DFT results

r2SCAN meta-GGA run on MoPt2-type CrNi2 finished: lowest optical phonon at the zone centre (negative if imaginary) = 183.5 cm⁻¹
r2SCAN meta-GGA run on orthorhombic intermetallic Y2Co2In (Immm), lattice fixed to that of Y2Ir2In finished: lowest optical phonon at the zone centre (negative if imaginary) = 110.1 cm⁻¹